One Kr atom in hydrogenated amorphous silicon-carbon alloy (a-SiC:H) with 42 at.% H (model composition Si40C44H60) (bottleneck site of one supercell, within a ring formed by 9 Si and 9 C atoms, centred 1.42 Å from the closest atom of the undistorted network, shortest contact Kr···H = 2.16 Å) was studied in transition-state theory on r2SCAN+rVV10 (remark: not checked against measurements; the glass is a bond-switching model; uncertain by an order of magnitude or more; a real film may be far more permeable), where its decadic logarithm of the gas permeability coefficient in mol·m⁻¹·s⁻¹·Pa⁻¹ for that cell at infinite dilution and 25 °C equals -61.9, its decadic logarithm of the gas permeability coefficient in mol·m⁻¹·s⁻¹·Pa⁻¹ for that cell at infinite dilution and 200 °C equals -44.3 and its decadic logarithm of the gas permeability coefficient in mol·m⁻¹·s⁻¹·Pa⁻¹ for that cell at infinite dilution and 400 °C equals -35.4. One Xe atom in compacted amorphous SiO2 (closest guest–host pair Xe···O at 2.73 Å, in one cell's bottleneck, bounded by a ring of 7 Si plus 7 O and centred 1.89 Å from the nearest atom of the glass without the guest) was studied in transition-state theory on r2SCAN+rVV10 (remark: not checked against measurements; the glass is a bond-switching model; uncertain by an order of magnitude or more; a real film may be far more permeable), where its decadic logarithm of the gas permeability coefficient in mol·m⁻¹·s⁻¹·Pa⁻¹ for that cell at infinite dilution and 25 °C equals -92.4, its decadic logarithm of the gas permeability coefficient in mol·m⁻¹·s⁻¹·Pa⁻¹ for that cell at infinite dilution and 200 °C equals -63.7, its decadic logarithm of the gas permeability coefficient in mol·m⁻¹·s⁻¹·Pa⁻¹ for that cell at infinite dilution and 400 °C equals -49.1 and its decadic logarithm of the gas permeability coefficient in mol·m⁻¹·s⁻¹·Pa⁻¹ for that cell at infinite dilution and 900 °C equals -34.4. Within transition-state theory on r2SCAN on r2SCAN+rVV10 geometries, one CO molecule in amorphous SiOC (9 at.% C, no H, modeled as Si42C10O64) (remark: not checked against measurements; the glass is a bond-switching model; for the intact gas, which may also react with the glass; uncertain by an order of magnitude or more; a real film may be far more permeable) is found to have a log₁₀[P/(mol m⁻¹ s⁻¹ Pa⁻¹)] for the dilute gas at 25 °C, 5-cell median of -28.6, a log₁₀[P/(mol m⁻¹ s⁻¹ Pa⁻¹)] for the dilute gas at 200 °C, 5-cell median of -23.7, a log₁₀[P/(mol m⁻¹ s⁻¹ Pa⁻¹)] for the dilute gas at 400 °C, 5-cell median of -21.2 and a log₁₀[P/(mol m⁻¹ s⁻¹ Pa⁻¹)] for the dilute gas at 900 °C, 5-cell median of -18.5. Within transition-state theory on r2SCAN on r2SCAN+rVV10 geometries, one HF molecule in Si30C10O55H30 supercell representing OSG (SiCOH) with 1 terminal methyl per 3 Si (remark: not checked against measurements; the glass is a bond-switching model; uncertain by an order of magnitude or more; a real film may be far more permeable; in some cells a lower path may be missing, or the gas only turns or shifts at the saddle) is found to have a log₁₀[P/(mol m⁻¹ s⁻¹ Pa⁻¹)] for the dilute gas at 200 °C, 5-cell median of -13.0 and a log₁₀[P/(mol m⁻¹ s⁻¹ Pa⁻¹)] for the dilute gas at 400 °C, 5-cell median of -13.2. Within transition-state theory on r2SCAN on r2SCAN+rVV10 geometries, one NO molecule in organosilicate glass (SiCOH) with 25% of the bridging O atoms replaced by CH2 (Si32C16O48H32 supercell) (remark: not checked against measurements; the glass is a bond-switching model; the search can miss sites where the gas takes an electron or reacts; uncertain by an order of magnitude or more; a real film may be far more permeable) is found to have a log₁₀[P/(mol m⁻¹ s⁻¹ Pa⁻¹)] for the dilute gas at 25 °C, 5-cell median of -25.5, a log₁₀[P/(mol m⁻¹ s⁻¹ Pa⁻¹)] for the dilute gas at 200 °C, 5-cell median of -21.6 and a log₁₀[P/(mol m⁻¹ s⁻¹ Pa⁻¹)] for the dilute gas at 400 °C, 5-cell median of -19.6. One CO2 molecule in methylated silica glass (SiCOH) with equal numbers of methyl groups and Si atoms (simulation cell Si22C22O33H66) was studied in transition-state theory on PBE0-D3(BJ) on r2SCAN+rVV10 geometries (remark: not checked against measurements; the glass is a bond-switching model; uncertain by an order of magnitude or more; a real film may be far more permeable; in some cells a lower path may be missing, or one of the path's saddles is unconfirmed, so the barrier may be too low, or the gas only turns or shifts at the saddle), where its log₁₀[P/(mol m⁻¹ s⁻¹ Pa⁻¹)] for the dilute gas at 25 °C, 5-cell median equals -17.3, its log₁₀[P/(mol m⁻¹ s⁻¹ Pa⁻¹)] for the dilute gas at 200 °C, 5-cell median equals -16.3 and its log₁₀[P/(mol m⁻¹ s⁻¹ Pa⁻¹)] for the dilute gas at 400 °C, 5-cell median equals -15.8. One HCl molecule in amorphous Si40O40N18C10H14 cell representing SiOCN with 11 at.% H was studied in transition-state theory on PBE0-D3(BJ) on r2SCAN+rVV10 geometries (remark: not checked against measurements; the glass is a bond-switching model; for the intact gas, which may also react with the glass; uncertain by an order of magnitude or more; a real film may be far more permeable), where its log₁₀[P/(mol m⁻¹ s⁻¹ Pa⁻¹)] for the dilute gas at 200 °C, 5-cell median equals -26.3 and its log₁₀[P/(mol m⁻¹ s⁻¹ Pa⁻¹)] for the dilute gas at 400 °C, 5-cell median equals -23.0. Within transition-state theory on r2SCAN+rVV10, one Cl2 molecule in borophosphosilicate glass with a 3:2:14 molar ratio of boron to phosphorus to silicon (model composition Si28B6P4O75) (at one supercell's bottleneck, ringed by 8 Si, 1 P and 9 O atoms and centred 2.29 Å from the nearest atom of the empty host, with a closest Cl–O contact of 2.68 Å) (remark: not checked against measurements; the glass is a bond-switching model; bonds of the glass change; a lower path may be missing; uncertain by an order of magnitude or more; a real film may be far more permeable) is found to have a decadic logarithm of the gas permeability coefficient in mol·m⁻¹·s⁻¹·Pa⁻¹ for that cell at infinite dilution and 200 °C of -37.9, a decadic logarithm of the gas permeability coefficient in mol·m⁻¹·s⁻¹·Pa⁻¹ for that cell at infinite dilution and 400 °C of -31.4 and a decadic logarithm of the gas permeability coefficient in mol·m⁻¹·s⁻¹·Pa⁻¹ for that cell at infinite dilution and 900 °C of -24.8. One He atom in amorphous Si4O5N2 (at one cell's bottleneck, in a ring of 8 Si, 3 N and 5 O atoms, centred 1.98 Å from the nearest atom of the undisturbed glass, closest contact He to O 2.21 Å) was studied in transition-state theory on r2SCAN+rVV10 (remark: not checked against measurements; a learned potential made the glass; uncertain by an order of magnitude or more; a real film may be far more permeable), where its decadic logarithm of the gas permeability coefficient in mol·m⁻¹·s⁻¹·Pa⁻¹ for that cell at infinite dilution and 25 °C equals -21.5, its decadic logarithm of the gas permeability coefficient in mol·m⁻¹·s⁻¹·Pa⁻¹ for that cell at infinite dilution and 200 °C equals -18.4, its decadic logarithm of the gas permeability coefficient in mol·m⁻¹·s⁻¹·Pa⁻¹ for that cell at infinite dilution and 400 °C equals -16.9 and its decadic logarithm of the gas permeability coefficient in mol·m⁻¹·s⁻¹·Pa⁻¹ for that cell at infinite dilution and 900 °C equals -15.3. One H2 molecule in organosilicate glass (SiCOH) with two methyl groups to three Si (modelled as Si27C18O45H54) (at one cell's bottleneck, centred 1.9 Å from the nearest atom of the undisturbed glass, closest contact H to H 2.34 Å) was studied in transition-state theory on r2SCAN+rVV10 (remark: not checked against measurements; the glass is a bond-switching model; uncertain by an order of magnitude or more; a real film may be far more permeable), where its decadic logarithm of the gas permeability coefficient in mol·m⁻¹·s⁻¹·Pa⁻¹ for that cell at infinite dilution and 25 °C equals -13.7, its decadic logarithm of the gas permeability coefficient in mol·m⁻¹·s⁻¹·Pa⁻¹ for that cell at infinite dilution and 200 °C equals -13.1 and its decadic logarithm of the gas permeability coefficient in mol·m⁻¹·s⁻¹·Pa⁻¹ for that cell at infinite dilution and 400 °C equals -12.8. Within transition-state theory on r2SCAN+rVV10, one H2 molecule in Si46N32C26H28 model of a-SiCN:H at 21 at% H (at the bottleneck of a single glass model, ring made of 11 Si, 5 C and 6 N, centered 1.87 Å from the nearest atom of the undeformed glass, closest gas–glass pair H–H at 1.88 Å) (remark: not checked against measurements; the glass is a bond-switching model; for the intact gas, which may also react with the glass; uncertain by an order of magnitude or more; a real film may be far more permeable) is found to have a decadic logarithm of the gas permeability coefficient in mol·m⁻¹·s⁻¹·Pa⁻¹ for that cell at infinite dilution and 25 °C of -18.3, a decadic logarithm of the gas permeability coefficient in mol·m⁻¹·s⁻¹·Pa⁻¹ for that cell at infinite dilution and 200 °C of -16.3 and a decadic logarithm of the gas permeability coefficient in mol·m⁻¹·s⁻¹·Pa⁻¹ for that cell at infinite dilution and 400 °C of -15.3. One H2 molecule in vitreous Al2SiO5 (at one supercell's bottleneck, ringed by 5 Al, 1 Si and 6 O atoms and centred 1.75 Å from the nearest atom of the empty host, with a closest H–O contact of 1.90 Å) was studied in transition-state theory on r2SCAN+rVV10 (remark: not checked against measurements; a learned potential made the glass; uncertain by an order of magnitude or more; a real film may be far more permeable), where its decadic logarithm of the gas permeability coefficient in mol·m⁻¹·s⁻¹·Pa⁻¹ for that cell at infinite dilution and 25 °C equals -37.2, its decadic logarithm of the gas permeability coefficient in mol·m⁻¹·s⁻¹·Pa⁻¹ for that cell at infinite dilution and 200 °C equals -28.3, its decadic logarithm of the gas permeability coefficient in mol·m⁻¹·s⁻¹·Pa⁻¹ for that cell at infinite dilution and 400 °C equals -23.8 and its decadic logarithm of the gas permeability coefficient in mol·m⁻¹·s⁻¹·Pa⁻¹ for that cell at infinite dilution and 900 °C equals -19.2. One H2 molecule in amorphous SiBCN with 8% H (modelled as Si28B24N54C8H10) was studied in transition-state theory on rev-vdW-DF2 on r2SCAN+rVV10 geometries (remark: not checked against measurements; the glass is a bond-switching model; for the intact gas, which may also react with the glass; uncertain by an order of magnitude or more; a real film may be far more permeable), where its log₁₀[P/(mol m⁻¹ s⁻¹ Pa⁻¹)] for the dilute gas at 25 °C, 5-cell median equals -21.9, its log₁₀[P/(mol m⁻¹ s⁻¹ Pa⁻¹)] for the dilute gas at 200 °C, 5-cell median equals -18.7 and its log₁₀[P/(mol m⁻¹ s⁻¹ Pa⁻¹)] for the dilute gas at 400 °C, 5-cell median equals -17.0. Within transition-state theory on r2SCAN+rVV10, one He atom in sp²-bonded a-BN (closest guest–host pair He···N at 2.02 Å, in one cell's bottleneck, bounded by a ring of 6 B plus 6 N and centred 1.81 Å from the nearest atom of the glass without the guest) (remark: not checked against measurements; the glass is a bond-switching model; uncertain by an order of magnitude or more; a real film may be far more permeable) is found to have a decadic logarithm of the gas permeability coefficient in mol·m⁻¹·s⁻¹·Pa⁻¹ for that cell at infinite dilution and 25 °C of -41.8, a decadic logarithm of the gas permeability coefficient in mol·m⁻¹·s⁻¹·Pa⁻¹ for that cell at infinite dilution and 200 °C of -31.4 and a decadic logarithm of the gas permeability coefficient in mol·m⁻¹·s⁻¹·Pa⁻¹ for that cell at infinite dilution and 400 °C of -26.1. One NH3 molecule in 7 at.% F-doped silica glass (SiOF) modeled as Si36F8O68 was studied in transition-state theory on rev-vdW-DF2 on r2SCAN+rVV10 geometries (remark: not checked against measurements; the glass is a bond-switching model; may hold only below about 10^5 Pa; uncertain by an order of magnitude or more; a real film may be far more permeable; in some cells a lower path may be missing), where its log₁₀[P/(mol m⁻¹ s⁻¹ Pa⁻¹)] for the dilute gas at 25 °C, 5-cell median equals -21.5. Within transition-state theory on r2SCAN+rVV10, one Kr atom in hydrogenated amorphous silicon nitride (SiN:H) with 20% H (modelled as Si44N62H26) (at one cell's bottleneck, in a ring of 8 Si and 8 N atoms, centred 1.32 Å from the nearest atom of the undisturbed glass, closest contact Kr to H 2.33 Å) (remark: not checked against measurements; the glass is a bond-switching model; uncertain by an order of magnitude or more; a real film may be far more permeable) is found to have a decadic logarithm of the gas permeability coefficient in mol·m⁻¹·s⁻¹·Pa⁻¹ for that cell at infinite dilution and 25 °C of -76.7, a decadic logarithm of the gas permeability coefficient in mol·m⁻¹·s⁻¹·Pa⁻¹ for that cell at infinite dilution and 200 °C of -53.8 and a decadic logarithm of the gas permeability coefficient in mol·m⁻¹·s⁻¹·Pa⁻¹ for that cell at infinite dilution and 400 °C of -42.1.